Formula; Space group; Case; Method; Remark; Result
Si–O bond cleavage in Si(OH)F2-OSiH3 (SiO2 cluster model) by HO2⁻ in aqueous solution with the anion's O–O bond left intact; -; 3 additional explicit water molecules, 1 M etchant, associative pathway, not the lowest path found; r²SCAN-D4/SMD//B3LYP-D4; this method missed its lab check; free energy of activation ΔG_act (25 °C, max. rise from reactants or any prior minimum) 70.9 kJ mol⁻¹
tetragonal WSi2; I4/mmm; Ni-on-Si substitution (NiSi), Δμi ≤ 0 and vacancy E_f ≥ 0 as the only bounds on the rich limits, no limits from other compounds; PBEsol on r²SCAN geometries; "not checked against measurements; may not be converged with the cell's size"; "Ni impurity formation energy in the W-rich limit, referenced to bulk Ni 0.55 eV; Ni impurity formation energy in the Si-rich limit, referenced to bulk Ni 1.22 eV"
reaction [Ga(C2H3N3)(H2O)5]³⁺ + C2H3N3 ⇌ [Ga(C2H3N3)2(H2O)4]³⁺ + H2O in aqueous solution; -; ligand, in any protonation state: 1,2,4-triazole; PBE0-D3(BJ)/SMD//B3LYP-D4 with 12 explicit outer waters; "the same calculation in ωB97M-V/SMD missed its lab check; the method's mean absolute error on like measurements is 2.2 log units; a structure keeps a stray imaginary mode"; log10 of the complex formation constant at 25 °C -1.8
Ir(acac)(CO)2 adsorbed on Ir(111) precovered with 6.2 CH3 per nm²; -; 1.61 nm² cell, acac: acetylacetonate; r²SCAN+rVV10//rev-vdW-DF2; the same calculation in rev-vdW-DF2 missed its lab check on clean surfaces; "chemisorption or physisorption energy (negative if bound) -2.36 eV; ΔE_ads relative to the clean surface (positive = weaker adsorption) 1.21 eV"
added oxygen atom in amorphous Ti42Si8N50; -; without quantum tunnelling, averaged across cells; RPBE + harmonic transition-state theory on rescaled r²SCAN geometries and vibrations; "not checked against measurements; a saddle's energy may be too low, if the glass itself settled; for H in metallic glasses such barriers are mostly above the measured ones; a learned potential made the glass; may be off by several orders of magnitude"; "log10 of the diffusion coefficient in m²/s at 25 °C -49.0; log10 of the diffusion coefficient in m²/s at 100 °C -40.5; log10 of the diffusion coefficient in m²/s at 400 °C -25.3"
free-standing (100) slab of nonpolar orthorhombic (Pbcn) Hf0.5Zr0.5O2 with 4 cation layers; -; hkl relative to a 4.9 Å × 5.7 Å × 5.2 Å cell, alternating Hf and Zr cation planes, unpassivated; HSE06 on r²SCAN+rVV10 geometries; "this method missed its lab check; the k-mesh can miss a band edge"; ionisation energy from the bulk band edge (mean of both faces) 8.72 eV
H-covered 4H-SiC(000-1) with bilayer steps; -; reaction H* → H(g) (desorption of a radical) at a surface Si atom at a step's edge, 2.62 nm² cell; r²SCAN+rVV10; -; length of the Si-H bond before it breaks 1.50 Å
zincblende Ge0.5Si0.5; -; Fe-on-Ge substitution (FeGe), modeled as ordered, uncharged defects at 1E20/cm³; HSE06 (partly with r²SCAN force constants) + T-matrix and Boltzmann transport; "the same calculation in r2SCAN missed its lab check; from a small supercell, whose images affect the defect strongly; the real, disordered material conducts heat much less well"; "average phonon-defect scattering rate at 0.5 THz due to force-constant changes only 0.011 ns⁻¹; average phonon-defect scattering rate at 1 THz due to force-constant changes only 0.18 ns⁻¹; average phonon-defect scattering rate at 1.5 THz due to force-constant changes only 0.97 ns⁻¹; average phonon-defect scattering rate at 2 THz due to force-constant changes only 3.6 ns⁻¹; average phonon-defect scattering rate at 3 THz due to force-constant changes only 33 ns⁻¹; average phonon-defect scattering rate at 4 THz due to force-constant changes only 35 ns⁻¹"